Computed values

Q: What does ωB97M-V/SMD//B3LYP-D4 give for the aqueous cleavage of the Si-H bond of Si(SiH3)3-H (a cluster model of silicon) by HF with H3O⁺ (3 further explicit waters, etchant at 1 mol/L, its parts already together, direct path with no adduct) (remark: this method missed its lab check)?
A: The Gibbs energy of the reactant complex relative to the separated reactants (25 °C) is 33.5 kJ/mol, the Gibbs energy of the transition state relative to the separated reactants (Si-F forms, Si-H breaks and 3 H transfers, 25 °C) is 113.8 kJ/mol and the Gibbs energy of the product complex relative to the separated reactants (25 °C) is -20.4 kJ/mol.

Task: estimate the PBE0-D3(BJ)/SMD//B3LYP-D4 result for water-induced Si–O bond scission in aqueous Si(OH)₂F-OSiH₃ (a molecular model of SiO₂) (3 further explicit waters, in pure water, associative path) (remark: this method missed its lab check).
Answer: Gibbs energy of the reactant complex relative to the separated reactants (25 °C) 3.1 kJ/mol, Gibbs energy of the first transition state relative to the separated reactants (Si-O forms, 25 °C) 39.2 kJ/mol, Gibbs energy of the first intermediate relative to the separated reactants (adduct, 25 °C) 27.9 kJ/mol, Gibbs energy of the second intermediate relative to the separated reactants (adduct, 25 °C) 42.9 kJ/mol, Gibbs energy of the third transition state relative to the separated reactants (H transfer, 25 °C) 46.7 kJ/mol and Gibbs energy of the third intermediate relative to the separated reactants (adduct, 25 °C) 50.5 kJ/mol

Q: What does ωB97M-V/SMD//B3LYP-D4 give for the aqueous cleavage of the Si-O bond of SiF3-OSiH3 (a cluster model of SiO2) by NH3 (3 further explicit waters, etchant at 1 mol/L, associative path) (remark: this method missed its lab check)?
A: The Gibbs energy of the reactant complex relative to the separated reactants (25 °C) is 29.4 kJ/mol, the Gibbs energy of the first intermediate relative to the separated reactants (adduct, 25 °C) is 10.2 kJ/mol, the Gibbs energy of the second transition state relative to the separated reactants (Si-N forms, 25 °C) is 33.9 kJ/mol, the Gibbs energy of the second intermediate relative to the separated reactants (adduct, 25 °C) is -13.9 kJ/mol, the Gibbs energy of the third transition state relative to the separated reactants (2 H transfers, 25 °C) is 16.4 kJ/mol and the Gibbs energy of the third intermediate relative to the separated reactants (adduct, 25 °C) is 6.5 kJ/mol.

Q: What does r²SCAN-D4/SMD//B3LYP-D4 give for the aqueous cleavage of the Ge-O bond of Ge(GeH3)3-OH (a cluster model of germanium) by H2O2 (keeping its O-O bond) (3 further explicit waters, etchant at 1 mol/L, associative path) (remark: this method missed its lab check)?
A: The Gibbs energy of the reactant complex relative to the separated reactants (25 °C) is 13.7 kJ/mol, the Gibbs energy of the first transition state relative to the separated reactants (Ge-O forms and 2 H transfers, 25 °C) is 85.4 kJ/mol, the Gibbs energy of the intermediate relative to the separated reactants (adduct, 25 °C) is 83.4 kJ/mol, the Gibbs energy of the second transition state relative to the separated reactants (Ge-O breaks and 2 H transfers, 25 °C) is 83.7 kJ/mol and the Gibbs energy of the product complex relative to the separated reactants (25 °C) is 13.0 kJ/mol.